Simulation summary

We ran r²SCAN+rVV10 on bismuth trifluoride (#63) and found that its hull distance is 54 meV per atom, its cohesion energy is 3.92 eV/atom, its D_calc is 8.58 g/cm^3 and its formation energy E_f calculated with spin–orbit coupling (SOC) is -2.466 eV/atom. Experimentally, BiF3 (phase not stated) has a cohesive energy of 3.47 eV per atom (heats of formation), a density of 8.25 g/cm³ (293 K) and a formation enthalpy of -217.6 kcal/mol, or -2.359 eV/atom (298 K).
When YPdSn2 (#129) is calculated with r²SCAN, the reflectance at a wavelength of 450 nm is 46 %, the reflectance at a wavelength of 550 nm is 69 %, the reflectance at a wavelength of 633 nm is 75 % and the reflectance at a wavelength of 650 nm is 76 %.
We ran HSE06 on NaMgFeF6 (#150) and found that its max. abs. magnetic moment per Fe atom (within atomic spheres) is 4.14 μB.
When Sr3CuTe2O9 (P-3m1) is calculated with r²SCAN, the modulus of rigidity is 41.4 GPa, the tensile modulus is 112 GPa, the Poisson ratio is 0.36, the D_calc is 6.00 g/cm^3, the bulk modulus −V(∂P/∂V) is 131 GPa and the elastic anisotropy (universal index) is 1.4.